According to r²SCAN, CeVOSe₂ [C2/m, monoclinic] has an electrons per atom (filled shells, O 2p) of 4.7, a band centre from the Fermi level (filled shells, O 2p) of -4.61 eV, an electrons per atom (filled shells, Se 4p) of 4.6 and a band centre from the Fermi level (filled shells, Se 4p) of -3.11 eV.
According to r²SCAN, Rb3AgHg2F9 [P-3m1] has an electrons per atom (filled shells, Rb 4p) of 6.0, a band centre from the Fermi level (filled shells, Rb 4p) of -9.68 eV, an electrons per atom (filled shells, Ag 4d) of 9.4, a band centre from the Fermi level (filled shells, Ag 4d) of -2.72 eV, an electrons per atom (filled shells, Hg 5d) of 9.9 and a band centre from the Fermi level (filled shells, Hg 5d) of -5.22 eV.
At the r²SCAN level, La5Pt2Sn [I4/mcm] shows an electrons per atom (filled shells, La 5d) of 2.1, a band centre from the Fermi level (filled shells, La 5d) of -1.92 eV, an electrons per atom (filled shells, La 4f) of 0.2, a band centre from the Fermi level (filled shells, La 4f) of -1.79 eV, an electrons per atom (filled shells, Pt 5d) of 8.8 and a band centre from the Fermi level (filled shells, Pt 5d) of -3.59 eV.
At the r²SCAN level, Y₂CoIrGa [Imm2, orthorhombic] shows an electrons per atom (filled shells, Y 4d) of 2.1, a band centre from the Fermi level (filled shells, Y 4d) of -2.40 eV, an electrons per atom (filled shells, Co 3d) of 7.8, a band centre from the Fermi level (filled shells, Co 3d) of -1.86 eV, an electrons per atom (filled shells, Ir 5d) of 8.1 and a band centre from the Fermi level (filled shells, Ir 5d) of -2.83 eV.
At the r²SCAN level, Cu2AgAu3 [P4/mmm] shows an electrons per atom (filled shells, Cu 3d) of 9.8, a band centre from the Fermi level (filled shells, Cu 3d) of -2.53 eV, an electrons per atom (filled shells, Ag 4d) of 9.9, a band centre from the Fermi level (filled shells, Ag 4d) of -4.66 eV, an electrons per atom (filled shells, Au 5d) of 9.8 and a band centre from the Fermi level (filled shells, Au 5d) of -4.71 eV.
According to r²SCAN, Zr₂TiNi₃PdAs₄ [Pm, monoclinic] has an electrons per atom (filled shells, Pd 4d) of 9.1, a band centre from the Fermi level (filled shells, Pd 4d) of -4.08 eV, an electrons per atom (filled shells, As 4s) of 1.6, a band centre from the Fermi level (filled shells, As 4s) of -12.19 eV, an electrons per atom (filled shells, As 4p) of 3.8 and a band centre from the Fermi level (filled shells, As 4p) of -4.33 eV.
According to r²SCAN+rVV10, urea (CH₄ON₂) [P-42₁m, tetragonal] has an electrons per atom (filled shells, C 2p) of 1.7, a band centre from the valence band top (filled shells, C 2p) of -5.84 eV, an electrons per atom (filled shells, H 1s) of 0.5, a band centre from the valence band top (filled shells, H 1s) of -7.42 eV, an electrons per atom (filled shells, O 2p) of 4.8 and a band centre from the valence band top (filled shells, O 2p) of -2.49 eV.
At the r²SCAN+rVV10 level, LaY2ScBi4 [P2/m] shows an electrons per atom (filled shells, La 5d) of 2.1, an electrons per atom (filled shells, La 4f) of 0.2, a band centre from the Fermi level (filled shells, La 4f) of -1.44 eV, an electrons per atom (filled shells, Y 4d) of 1.9, an electrons per atom (filled shells, Sc 3d) of 1.7 and a band centre from the Fermi level (filled shells, Sc 3d) of -1.87 eV.
At the r²SCAN level, LiBaBO₃ [P2₁/c, monoclinic] shows an electrons per atom (filled shells, Ba 5p) of 5.9, a band centre from the valence band top (filled shells, Ba 5p) of -10.69 eV, an electrons per atom (filled shells, B 2p) of 1.1, a band centre from the valence band top (filled shells, B 2p) of -3.99 eV, an electrons per atom (filled shells, O 2p) of 5.2 and a band centre from the valence band top (filled shells, O 2p) of -2.36 eV.
According to r²SCAN, NaEuAsS4 [Ama2] has an electrons per atom (filled shells, Eu 5d) of 1.3, an electrons per atom (filled shells, Eu 4f) of 6.9, a band centre from the valence band top (filled shells, Eu 4f) of -0.12 eV, an electrons per atom (filled shells, As 4s) of 1.4, a band centre from the valence band top (filled shells, As 4s) of -14.07 eV and an electrons per atom (filled shells, As 4p) of 2.7.
According to r²SCAN, Y₃CuGa₃Ge₂ [P-62m, hexagonal] has an electrons per atom (filled shells, Ga 4p) of 2.2, a band centre from the Fermi level (filled shells, Ga 4p) of -3.49 eV, an electrons per atom (filled shells, Ge 4s) of 1.3, a band centre from the Fermi level (filled shells, Ge 4s) of -8.88 eV, an electrons per atom (filled shells, Ge 4p) of 2.9 and a band centre from the Fermi level (filled shells, Ge 4p) of -2.90 eV.
At the r²SCAN level, La₂Ru₂Ge₂C [C2/m, monoclinic] shows an electrons per atom (filled shells, La 5d) of 2.1, a band centre from the Fermi level (filled shells, La 5d) of -2.56 eV, an electrons per atom (filled shells, La 4f) of 0.2, a band centre from the Fermi level (filled shells, La 4f) of -2.00 eV, an electrons per atom (filled shells, Ru 4d) of 7.2 and a band centre from the Fermi level (filled shells, Ru 4d) of -2.88 eV.
At the r²SCAN+U level, Cu2Fe3Ti(PO4)6 [P1] shows an electrons per atom (filled shells, P 3p) of 1.0, a band centre from the Fermi level (filled shells, P 3p) of -5.22 eV, an electrons per atom (filled shells, O 2p) of 5.1 and a band centre from the Fermi level (filled shells, O 2p) of -3.04 eV.
According to r²SCAN, Cs₃NaBe₂H₈ [P-3m1, trigonal] has an electrons per atom (filled shells, Cs 5p) of 5.9, a band centre from the valence band top (filled shells, Cs 5p) of -7.05 eV, an electrons per atom (filled shells, H 1s) of 1.2 and a band centre from the valence band top (filled shells, H 1s) of -1.01 eV.
At the r²SCAN+U level, Tl₂Nb₆VCl₁₈ [R-3, rhombohedral] shows an electrons per atom (filled shells, Tl 6s) of 2.0, a band centre from the valence band top (filled shells, Tl 6s) of -5.26 eV, an electrons per atom (filled shells, Tl 6p) of 0.6, an electrons per atom (filled shells, Nb 4d) of 3.7, a band centre from the valence band top (filled shells, Nb 4d) of -3.20 eV and an electrons per atom (filled shells, V 3d) of 3.5.
According to r²SCAN+U, SrMn₂O₄ [Pbcm, orthorhombic] has an electrons per atom (filled shells, Mn 3d) of 4.9, a band centre from the valence band top (filled shells, Mn 3d) of -2.99 eV, an electrons per atom (filled shells, O 2p) of 5.1 and a band centre from the valence band top (filled shells, O 2p) of -2.37 eV.
At the r²SCAN level, LaScGe [I4/mmm, tetragonal] shows an electrons per atom (filled shells, La 5d) of 2.2, a band centre from the Fermi level (filled shells, La 5d) of -1.56 eV, an electrons per atom (filled shells, La 4f) of 0.1, a band centre from the Fermi level (filled shells, La 4f) of -1.24 eV, an electrons per atom (filled shells, Sc 3d) of 1.7 and a band centre from the Fermi level (filled shells, Sc 3d) of -1.42 eV.
At the r²SCAN level, La₄CuGa [P2₁/m, monoclinic] shows an electrons per atom (filled shells, Ga 4s) of 1.2, a band centre from the Fermi level (filled shells, Ga 4s) of -5.85 eV, an electrons per atom (filled shells, Ga 4p) of 2.0 and a band centre from the Fermi level (filled shells, Ga 4p) of -1.36 eV.
According to r²SCAN, Eu₃AlVS₇ [P6₃, hexagonal] has an electrons per atom (filled shells, Eu 5d) of 1.6, an electrons per atom (filled shells, Eu 4f) of 6.6, a band centre from the Fermi level (filled shells, Eu 4f) of -0.68 eV, an electrons per atom (filled shells, Al 3p) of 1.6, an electrons per atom (filled shells, V 3d) of 3.6 and a band centre from the Fermi level (filled shells, V 3d) of -2.26 eV.
At the r²SCAN level, Ca8Rh2Sn [C2/m] shows an electrons per atom (filled shells, Rh 4d) of 9.1, a band centre from the Fermi level (filled shells, Rh 4d) of -1.79 eV, an electrons per atom (filled shells, Sn 5s) of 1.8, a band centre from the Fermi level (filled shells, Sn 5s) of -6.96 eV, an electrons per atom (filled shells, Sn 5p) of 4.4 and a band centre from the Fermi level (filled shells, Sn 5p) of -1.55 eV.
According to r²SCAN, Au6Ga2Al [P-62m] has an electrons per atom (filled shells, Al 3p) of 2.5 and a band centre from the Fermi level (filled shells, Al 3p) of -4.72 eV.
At the r²SCAN level, MnPd₆Ag [P4/mmm, tetragonal] shows an electrons per atom (filled shells, Mn 3d) of 5.4, a band centre from the Fermi level (filled shells, Mn 3d) of -2.89 eV, an electrons per atom (filled shells, Pd 4d) of 9.4, a band centre from the Fermi level (filled shells, Pd 4d) of -2.48 eV, an electrons per atom (filled shells, Ag 4d) of 9.8 and a band centre from the Fermi level (filled shells, Ag 4d) of -4.32 eV.
According to r²SCAN, Cs₄K₃Au₃O₂ [Immm, orthorhombic] has an electrons per atom (filled shells, Cs 5p) of 5.9, a band centre from the valence band top (filled shells, Cs 5p) of -9.34 eV, an electrons per atom (filled shells, K 3p) of 6.0, a band centre from the valence band top (filled shells, K 3p) of -14.52 eV, an electrons per atom (filled shells, Au 5d) of 10 and a band centre from the valence band top (filled shells, Au 5d) of -3.54 eV.
According to r²SCAN, Cu2Au5In [I4/mmm] has an electrons per atom (filled shells, In 5p) of 2.6 and a band centre from the Fermi level (filled shells, In 5p) of -4.27 eV.